DFT results

- bare (110)-oriented molybdenum surface, surface Mo atom (bonded to 10 Mo, and to 2 C and W of the adsorbate; 0.1 Å above the adsorbate-free surface's top heavy atom) beside intact adsorbed W(CO)6, θ = 0.89 nm⁻²: RPBE ΔSCF on r2SCAN+rVV10 geometries (remark: its lab check passed, but had no case like this; partly dissociated, with a bond stretched by over 18%) Mo 3d5/2 BE (vs. E_F, one-point calibration to experiment) 227.89 eV, Mo 3d5/2 BE shift from the substrate signal -0.01 eV
- Si(111), with one OH on each top Si atom, Mo atom (in ClMoO2; bonded to 2 O and Cl, and to O of the surface) of the adsorbed product of the step O-H* + MoO2Cl2 → O-MoO2Cl* + HCl, coverage 0.87 per nm²: PBEsol ΔSCF on r2SCAN+rVV10 geometries (remark: its lab check passed, but had no case like this; an idealized termination; its calibration, in a metal, may not carry over; the product may have lower forms; less sure, as electrons probably drifted into a level that the hole pulls down; functionals disagree widely; less sure for a transition metal in a compound) Mo 3d5/2 BE (vs. E_vac of the adsorbate-free surface, one-point calibration to experiment) 235.53 eV
- amorphous Al2O3 between Mo(110) electrodes, Mo atom (bonded to 3 Al at 2.63 to 3.09 Å and 10 Mo at 2.68 to 3.23 Å; in the electrode's outer plane) in a stack: PBEsol ΔSCF on r2SCAN geometries (remark: atoms' shifts narrowly missed their lab check; one small model of the interface; the stack has a lower, rebuilt form) Mo 3d5/2 BE (vs. E_F, calibrated to one measured line) 227.96 eV, E_B(Mo 3d) − mean E_B(Mo 3d, electrode interior) -0.17 eV, initial-state contribution to the Mo 3d core-level shift relative to the mean line inside the electrode -0.16 eV, final-state relaxation contribution to the Mo 3d binding-energy shift with respect to the average line inside the electrode -0.01 eV
- bare amorphous InGaZnO4, Mo atom (bonded to 6 C) of intact adsorbed Mo(CO)6, coverage 0.86 per nm²: r2SCAN ΔSCF on r2SCAN+rVV10 geometries (remark: its lab check passed, but had no case like this; one small patch, and a learned potential made the glass; its calibration, in a metal, may not carry over; less sure for a transition metal in a compound) Mo 3d5/2 BE (vs. E_vac of the adsorbate-free surface, one-point calibration to experiment) 234.68 eV
- (101)-oriented α-cristobalite SiO2 with a single-silanol surface concentration of 4.9 × 10¹⁴ cm⁻², Mo atom (in CH3Cl3Mo; bonded to C and 3 Cl, and to O of the surface) of the adsorbed product of the step O-MoCl4* + AlMe3 → O-MoMeCl3* + AlMe2Cl (earlier: MoCl5 binds at O-H and loses Cl as HCl), θ = 0.61 nm⁻²: PBEsol ΔSCF on r2SCAN+rVV10 geometries (remark: its lab check passed, but had no case like this; its calibration, in a metal, may not carry over; the product may have lower forms; about the mean of a spin-split line; functionals disagree widely; less sure for a transition metal in a compound) Mo 3d5/2 BE (vs. E_vac of the adsorbate-free surface, one-point calibration to experiment) 237.46 eV
- clean m-HfO2(-111), Mo atom (in F5Mo; bonded to 5 F, and to 2 O of the surface) of the adsorbed product of the step MoF6 → MoF5* + F*, θ = 0.76 nm⁻²: r2SCAN ΔSCF on r2SCAN+rVV10 geometries (remark: its lab check passed, but had no case like this; its calibration, in a metal, may not carry over; the product may have lower forms; less sure, as electrons probably drifted into a level that the hole pulls down; functionals disagree widely; less sure for a transition metal in a compound) Mo 3d5/2 BE (vs. E_vac of the adsorbate-free surface, one-point calibration to experiment) 239.21 eV